Calculated properties

InAl3AsSb3 (space group P3m1)
functional: PET-MAD-S 1.6 (machine-learned potential)
cell volume per atom: 29.1 Å^3/atom